Simulation summary

Compound  Space group  Theory  Result
La3PtAl3Ge2  P-62m  r²SCAN  volume 22.8 Å³/atom
monoclinic Zn₄Ag₃Cu₂  #12  r²SCAN  elastic constant (C11) 144 GPa; elastic constant (C12) 116 GPa; elastic constant (C13) 86.6 GPa; elastic constant (C22) 124 GPa; elastic constant (C23) 103 GPa; elastic constant (C33) 145 GPa
Ag3NpF8  I4/mmm  r2SCAN+U  magnetic moment 0.17 μB/atom
HfCoPdGa  F-43m  r²SCAN  magnetic moment 0.00 μB/atom
rhombohedral Rh₂Ca₃  #148  r²SCAN  volume 24.1 Å³/atom
tetragonal GaNb₅Sb₂  #140  r²SCAN  reflectance (450 nm) 51 %; reflectance (550 nm) 54 %; reflectance (633 nm) 57 %; reflectance (650 nm) 57 %
monoclinic C₁₆H₁₈O₈Zn  #5  r2SCAN+rVV10  formation energy -0.46 eV/atom
orthorhombic GaAgSeS  #24  r²SCAN  field gradient Vzz (Se) -17.1 ×10²¹ V/m²; field gradient's asymmetry (Se) 0.95; field gradient Vzz (S) -9.22 ×10²¹ V/m²; field gradient's asymmetry (S) 0.68; quadrupole coupling size (S) 15.5 MHz; highest NQR line (S) 8.31 MHz
monoclinic AgK₄Rb₃Cl₈  #12  r2SCAN+rVV10  mean Bader charge (Rb) 0.84 e; mean Bader charge (K) 0.85 e; mean Bader charge (Ag) 0.63 e; mean Bader charge (Cl) -0.82 e
monoclinic Y₄AsPS₂  #10  r²SCAN  band centre from the Fermi level (filled shells, P 3p) -3.41 eV; electrons per atom (filled shells, S 3p) 4.7; band centre from the Fermi level (filled shells, S 3p) -5.24 eV
monoclinic CdTl₂Br₈  #12  r2SCAN + spin-orbit coupling  valence spin splitting 0.00 meV; valence spin splitting coefficient α 0.00 eV Å; conduction spin splitting 0.00 meV; conduction spin splitting coefficient α 0.00 eV Å
triclinic CrRb₂CsF₆  #2  r2SCAN+U  electrons per atom (filled shells, F 2p) 5.7; band centre from the valence band top (filled shells, F 2p) -3.30 eV
monoclinic Zn₂MgNa₂Se₄  #12  r²SCAN  field gradient Vzz (Na) 0.67 ×10²¹ V/m²; field gradient's asymmetry (Na) 0.25; quadrupole coupling size (Na) 1.70 MHz; highest NQR line (Na) 0.857 MHz; field gradient Vzz (Mg) 2.25 ×10²¹ V/m²; field gradient's asymmetry (Mg) 0.06
TlAuCl3  C2/m  HSE06  calculated least direct gap 2.01 eV; calculated band gap with spin-orbit coupling 1.68 eV; calculated least direct gap with spin-orbit coupling 1.92 eV
SrYbAl3O7  Cmm2  r²SCAN  sizes of spin moments (with spin-orbit coupling, Yb) 0.85 μB; net spin moment (with spin-orbit coupling) 0.92 μB per formula unit
monoclinic C₁₀H₁₂F₆O₆  #14  r2SCAN+rVV10  distance to the next valence band 0.00 eV